DFT results

* gas-phase protolytic ligand exchange between IrF6 and CH3C(O)OH forming Ir(CH3C(O)O)F5 and HF: ωB97X-D3(BJ) ΔS‡ at 298 K and 1 bar, quartet path, relative to separated reactants -128.4 J/(mol K), zero-point term in ΔH‡ for the quartet pathway, referenced to separated reactants -10.7 kJ/mol
* the gas-phase protolysis SiBr2F2 + HF → SiBrF3 + HBr: ωB97X-D3(BJ) Δ‡S at 298 K and 1 bar (singlet PES, referenced to separated reactants) -137.1 J/(mol K), ΔZPE‡ (singlet, relative to separated reactants) 0.5 kJ/mol
* gas-phase reaction AlCl3 + PH3 → Al(PH2)Cl2 + HCl: ωB97X-D3(BJ) Δ‡S at 298 K and 1 bar (singlet PES, referenced to separated reactants) -139.5 J/(mol K), ΔZPE‡ (singlet, relative to separated reactants) -2.8 kJ/mol
* gas-phase protolysis RhCp(CO)2 + CH3SH → Rh(CH3S)(CO)2 + CpH: ωB97X-D3(BJ) Δ‡S at 298 K and 1 bar (singlet PES, referenced to separated reactants) -174.4 J/(mol K), ΔZPE‡ (singlet, relative to separated reactants) -5.1 kJ/mol
* abstraction reaction SiH(CH3)3 + CF3 → SiH(CH2)(CH3)2 + CHF3 in the gas phase: ωB97X-D3(BJ) entropy of activation at 298 K and 1 bar (doublet pathway, from separated reactants) -144.9 J/(mol K), ΔZPVE from the separated reactants to the doublet TS -10.9 kJ/mol
* Sb(N(CH3)2)3 + O → Sb(CH3NCH2)(N(CH3)2)2 + OH in the gas phase: ωB97X-D3(BJ) standard entropy of activation at 298 K (p° = 1 bar) on the triplet surface with respect to infinitely separated reactants -107.3 J/(mol K), ZPE(TS) − ZPE(separated reactants) for the triplet channel -15.8 kJ/mol
* homogeneous gas reaction in which Ni(CH2CHCH2)2 and GeH4 swap ligands to yield NiH(CH2CHCH2) and GeH3CH2CHCH2: ωB97X-D3(BJ) Δ‡S at 298 K and 1 bar (singlet PES, referenced to separated reactants) -147.8 J/(mol K), ΔZPE‡ (singlet, relative to separated reactants) 8.6 kJ/mol